At the transition-state theory on rev-vdW-DF2//r2SCAN+rVV10 (no better than guessing on published processes) level, the initial uptake of (ethylcyclopentadienyl)(pyrrolyl)ruthenium with no inhibitor on bare ruthenium(0001) versus amorphous HfO<sub>2</sub>, OH coverage 6.7 nm⁻² (at 10 Pa precursor) (remark: this method missed its lab check on sticking probabilities; first steps on ideal surfaces, not a film's selectivity; one patch of a glass that a learned potential made; this approach missed its lab check on selectivity; uptake on HfO2 may be too high; uptake on Ru(0001) may be too high) shows a log10 of the uptake rate ratio of Ru(0001) to HfO<sub>2</sub> at 250 °C of 7.1 and a log10 of the uptake rate ratio of Ru(0001) to HfO<sub>2</sub> at 350 °C of 6.7.
According to transition-state theory on optB88-vdW//r2SCAN+rVV10, H2O adsorbed on a full inhibitor layer of butanal (bound by butanal → C4H7O* + ½ H2; 3.8 per nm²) on Ru(0001) (clean surface) (1.57 nm² supercell, gas pressure 10 Pa) (remark: r2SCAN+rVV10 missed its lab check on layers' densities and losses; includes a rearrangement of the surface) has a log₁₀ of the equilibrium fractional surface coverage of the undissociated molecule at 250 °C, reactions excluded of -9.7.
According to transition-state theory with Eckart tunneling on PW6B95-D3(BJ)//ωB97X-D3(BJ), the gas-phase reaction MoH2Cp2 + HOSiH2OSiH2OH → MoH(OSiH2OSiH2OH)Cp2 + H2 (path: proton relay through the neighboring OH; second reactant: a molecular model of a pair of neighbouring silanols; surface modeled: silica) (remark: not checked against measurements; the direct proton transfer may be lower) has a common logarithm of the high-pressure limiting rate coefficient in cm³ molecule⁻¹ s⁻¹ at 100 °C of -36.7, a common logarithm of the high-pressure limiting rate coefficient in cm³ molecule⁻¹ s⁻¹ at 200 °C of -32.4, a common logarithm of the high-pressure limiting rate coefficient in cm³ molecule⁻¹ s⁻¹ at 300 °C of -29.6 and a common logarithm of the high-pressure limiting rate coefficient in cm³ molecule⁻¹ s⁻¹ at 400 °C of -27.5.
At the r2SCAN+rVV10 level, polar orthorhombic (Pca21) HfO2 with Al on 6.25% of the cation sites and compensating vacancies on 1.56% of the O sites ((001) film at -1% biaxial strain, one quasi-random Hf30Al2O63 cell) (remark: not checked against measurements) shows a mean strain-clamped static permittivity, electronic plus ionic of 22.3, a static dielectric constant perpendicular to the film plane at constant strain of 25.9, a one third of the trace of the optical dielectric tensor of 4.64, a static k value along the long a-axis at fixed strain of 18.9, a low-frequency dielectric constant along [010], clamped cell of 22.0 and a polar-axis (c) static dielectric constant, strain-clamped of 25.9.
Experiment gives ZrRh3 (Pm-3m) a = 3.928 Å (Cu3Au-type, zirconium-rich limit of homogeneity range). According to DFT (PBEsol), L12 ZrRh<sub>3</sub> has a lattice parameter along the a axis of 3.9048 angstrom.
According to rev-vdW-DF2, an ordered monolayer of the phosphonic acid C10H6F17O3P (R-PO(OH)2 → RPO3H* + ½ H2, R = 1H,1H,2H,2H-perfluorodecyl) on adsorbate-free Au(111) surface (packing density 2.29 molecules/nm², 1 per supercell) (remark: this kind of calculation missed its lab check; without the herringbone reconstruction) has a z<sub>max</sub>(molecules) − z<sub>max</sub>(uncoated surface), excluding H atoms of 11.6 angstrom.
At the B3LYP-D4/C-PCM with no outer waters level, [Pt(NH<sub>3</sub>)(H<sub>2</sub>O)<sub>3</sub>]2+ (solvent: water) (square-planar geometry, singlet state) shows an O–H bond length for the most positively charged H of 0.976 angstrom, a ZPE of 307.4 kJ mol⁻¹ and a CN_Pt of 4.
At the r2SCAN meta-GGA level, the (11-21)[1-100] symmetric tilt grain boundary in AlB2-type TiB2 (remark: not checked against measurements) shows an interfacial energy of the grain boundary of 2.752 J m⁻² and an excess volume divided by interface area, δV of 0.18 angstrom.
At the transition-state theory on r2SCAN+rVV10 level, the reaction HfCp(NMe2)3 → C11H22HfN3* + H* (by C-H scission; HfCp(NMe2)3 = (cyclopentadienyl)tris(dimethylamido)hafnium) at a full inhibitor layer of methanesulfonic acid (bound by MeSO3H → CH3SO3* + ½ H2; 5.4 per nm²) on Cu(111) (clean surface) (1.48 nm² supercell, gas pressure 10 Pa) (remark: not checked against measurements; a spectator ligand has slipped on or left its metal; an unconfirmed saddle; assumes that the H is carried off; the inhibitors move aside, over an unknown barrier; the reference layer relaxed to a lower form; with estimated vibrations) shows a base-10 logarithm of the per-site net rate in s⁻¹ at 150 °C, assuming no competing reactions of -14.1, a base-10 logarithm of the per-site net rate in s⁻¹ at 250 °C, assuming no competing reactions of -11.9 and a base-10 logarithm of the per-site net rate in s⁻¹ at 350 °C, assuming no competing reactions of -10.4.
According to r2SCAN+rVV10, Y-doped ferroelectric HfO<sub>2</sub> (Pca21, 12.5% cation substitution, 3.12% of O sites vacant for charge compensation) with dopants filling adjacent (001) cation planes one after another (zero external stress, Hf<sub>28</sub>Y<sub>4</sub>O<sub>62</sub> periodic cell, one domain, index 1 for the long axis and 3 for the polar axis, pointing along P relative to fluorite) (remark: not checked against measurements; a more distorted form of the stress-free polar phase is lower) has a piezoelectric coefficient e<sub>33</sub> of -1.13 C/m², a piezoelectric coefficient e<sub>31</sub> of -1.07 C/m², a piezoelectric coefficient e<sub>32</sub> of -1.06 C/m², a piezoelectric coefficient e<sub>15</sub> of -0.05 C/m² and a piezoelectric coefficient e<sub>24</sub> of 0.57 C/m².
At the rev-vdW-DF2 level, the band of the Si-B stretch of BH2 bonded to Si (mixed with the motion of the slab's own bonds; one mode per cell) at the reacting site after the step BH3(g) → BH2* + H* (at an adatom and the nearest rest atom (bare Si and bare Si)) on clean Si(111)-2×2 with adatoms (cell area 1.5 nm²) (remark: the product may have lower forms) shows a harmonic normal-mode frequency of 641 1/cm.
At the HSE06 hybrid DFT level, Fe<sub>Si</sub> in alpha-quartz SiO<sub>2</sub> (net magnetization 3 μB (q = +1), 4 μB (q = 0)) shows a (+1/0) CTL above the VBM of 0.53 eV and a (+1/0) CTL below the CBM of 7.29 eV.
At the ωB97X-D3(BJ) level, gaseous MoO2(OMe)⁺ (singlet, cation of: methoxodioxomolybdenum) shows a Hirshfeld charge on Mo of 1.35 e, a Hirshfeld charge per terminal O on the central Mo atom of -0.22 e and a net Hirshfeld charge on the methoxide ligand of 0.09 e.
At the RPBE on r2SCAN geometries level, migration of the tungsten vacancy in WC (space group P-6m2) (matrix self-diffusion) (remark: not checked against measurements; activation energies built on it missed their lab check) shows a migration barrier in all three dimensions of 3.86 eV.
According to ωB97M-V//ωB97X-D3(BJ), the gas-phase dissociation Co(tmeda) → Co + tmeda (tmeda: tetramethylethylenediamine) (remark: not checked against measurements; a ground state's spin is unsure) has a BDE(0 K) of 1.08 eV.
According to rev-vdW-DF2, a single Sn_Si defect 3.0 Å beneath the Si-terminated NiSi<sub>2</sub>(111) surface (remark: this method missed its lab check on pure metals) has a ΔE<sub>sub</sub> for host + α-Sn(s) → Sn-substituted host + Si(s) of 1.15 eV and an energy of the impurity at this site relative to the same kind of site 4.6 Å deep (negative means more stable here) of -0.03 eV.
At the transition-state theory on r2SCAN+rVV10 level, the reaction aniline → C6H6N* + H* (by C-H scission) on Ir(111) (clean surface) (1.02 nm² supercell, gas pressure 10 Pa) (remark: this method missed its lab check on sticking probabilities; assumes that the H is carried off; with estimated vibrations) shows a base-10 logarithm of the per-site net rate in s⁻¹ at 150 °C, assuming no competing reactions of 0.0, a base-10 logarithm of the per-site net rate in s⁻¹ at 250 °C, assuming no competing reactions of 2.8, a base-10 logarithm of the per-site net rate in s⁻¹ at 350 °C, assuming no competing reactions of 4.2 and a base-10 logarithm of the per-site net rate in s⁻¹ at 450 °C, assuming no competing reactions of 4.3.
According to HSE06 hybrid DFT, a nearest-neighbor Cl<sub>O</sub>–H<sub>i</sub> pair in cuprite (Cu<sub>2</sub>O) (ground-state structure at each charge state q) (remark: not checked against measurements) has a relaxation volume (charge state +1, electron reservoir at the VBM) of 11.0 Å3 and a charge-state +1 relaxation volume, Fermi level pinned to the conduction band edge of 14.9 Å3.
At the optB88-vdW//r2SCAN+rVV10 level, the reaction PH3 → PH2* + H* (opening one of the surface's Si-Ge bonds) on (2×1)-reconstructed Si<sub>0.5</sub>Ge<sub>0.5</sub>(100) with each dimer atom capped by one H (1.22 nm² supercell) (remark: not checked against measurements; one random arrangement of the alloy) shows an energy change of reaction from isolated reactants to adsorbed products of -0.32 eV.
According to HSE06 (relaxed in HSE06), interstitial O in amorphous InGaZnO4 of low density (4.75 g/cm³) (at a site where it rests at charge 0 as a peroxide ion, with O bonded to Ga at 1.91 Å, Zn at 2.03 Å, and O bonded to Ga at 1.89 Å, Zn at 2.20 Å, Fermi level at the conduction band minimum, against ½O2) (remark: a learned potential made the glass; not checked against measurements, and a related check on crystals missed; one site in one model) has an E<sub>f</sub> (q = 0) of 1.01 eV and an E<sub>f</sub> (q = -2) of -1.03 eV.
At the LAK + Boltzmann transport with a constant mean free path level, YMgPd (space group P-62m) (at the r2SCAN equilibrium geometry) (remark: not checked against measurements) shows an orbital MR (B ⊥ I, Bλ = 100 T nm, three-axis average) of 3.5 %, an orbital MR (B ⊥ I, Bλ = 1000 T nm, three-axis average) of 62 %, a relative resistivity change from orbital motion in a longitudinal magnetic field, averaged over three axes at Bℓ = 100 T nm of 2.1 % and a relative resistivity change from orbital motion in a longitudinal magnetic field, averaged over three axes at Bℓ = 1000 T nm of 30 %.
At the DFT (PBEsol) level, Al-substituted m-phase ZrO<sub>2</sub> (P21/c) with an Al cation fraction of 6.25% and a compensating O-vacancy fraction of 1.56% (coherent with the (001) plane of the polar phase at -2% biaxial strain, in its own most stable orientation, one SQS supercell (Zr<sub>30</sub>Al<sub>2</sub>O<sub>63</sub>)) (remark: not checked against measurements) shows a calculated band gap E<sub>g</sub> (counting any defect levels) of 3.6 eV.
According to DFT (PBEsol), Pca2₁ Hf<sub>0.5</sub>Zr<sub>0.5</sub>O<sub>2</sub> with 6.25% Al on cation sites, compensated by vacancies on 1.56% of O sites (+1% biaxially strained (111) film, disorder represented by a single Hf<sub>15</sub>Zr<sub>15</sub>Al<sub>2</sub>O<sub>63</sub> SQS, concerted polarization flip along the tetragonal pathway) (remark: not checked against measurements; the tetragonal structure is distorted) has a ferroelectric switching barrier of 45.8 meV per formula unit, an energy of the switched state relative to the initial state, with the dopant sites unchanged of 35.0 meV per formula unit and a P<sub>s</sub> along c (ΔP/2) of 42.5 μC/cm2.
At the PBEsol ΔSCF on r2SCAN+rVV10 geometries level, a Cl atom (bonded to Al; accepting an H bond from N; one of 3 alike) of intact adsorbed AlCl3 on (0001) face of AlN with three quarters of its outermost aluminum atoms bound to NH<sub>2</sub> and the remainder to NH<sub>3</sub> (areal coverage of 1.00 per square nanometer) (remark: its lab check passed, but had no case like this; the slab has an unscreened polarization field; the slab's own field lowers the top's lines by roughly 0.55 eV against the substrate's) shows a Cl 2p3/2 core-level binding energy (CLBE, from the surface's pre-adsorption vacuum level, aligned to one measured peak) of 201.48 eV.